optB88-vdW//rev-vdW-DF2 predicts that the reaction CH2CHCH* + O* → CH2CCH* + OH* on Rh(100) (remark: the same calculation in rev-vdW-DF2 missed its lab check) has an ETS − EIS, with the reactants adsorbed separately as the initial state of 1.24 eV.
RPBE//rev-vdW-DF2 predicts that the reaction Ir(EtCp)(chd)* + H* → Ir(chd)* + EtCpH* on Ir(100) (EtCpH: 1-ethylcyclopentadiene, chd: 1,3-cyclohexadiene) (remark: an adsorbed state has a lower form, perhaps behind a barrier; only an estimate, as no saddle converged) has an ETS − EIS, with the reactants adsorbed separately as the initial state of 0.52 eV.
RPBE//rev-vdW-DF2 gives the reaction HfI4* + H* → HfI3* + HI* on the Hf/N-terminated HfN(100) surface (remark: freeing the products takes more than this barrier; a reactant or product has no intact minimum) an ETS − EIS, with the reactants adsorbed separately as the initial state of 2.60 eV.
RPBE//rev-vdW-DF2 predicts that the reaction CH3OH* + Cl* → CH3O* + HCl* on Ru(0001) precovered with 5.9 Cl per nm² (1.02 nm² cell) (remark: the saddle has no imaginary mode on a rigid slab; the barrier may be too low, as DFT didn't follow the whole path; DFT didn't follow the whole path; the saddle is mainly another motion than the bond's breaking) has an ETS − EIS, with the reactants adsorbed separately as the initial state of 1.59 eV and a reverse activation energy relative to the separately adsorbed products of 0.48 eV.
RPBE//rev-vdW-DF2 gives the surface step ZrI4* + H* → ZrI3* + HI* on the Al-terminated (110) surface of D0_23 ZrAl3 (remark: the saddle is only one stage's, and another may be higher; DFT didn't follow the whole path) an ETS − EIS, with the reactants adsorbed separately as the initial state of 2.15 eV.
RPBE//rev-vdW-DF2 gives the step BH3* + I* → BH2* + HI* on Mo(110) with a preadsorbed I coverage of 6.2 nm⁻² (in-plane cell area 1.12 nm²) (remark: the barrier may be too high, as the path starts above the reactants' lowest state) an ETS − EIS, with the reactants adsorbed separately as the initial state of 1.74 eV and a reverse activation energy relative to the separately adsorbed products of 0.04 eV.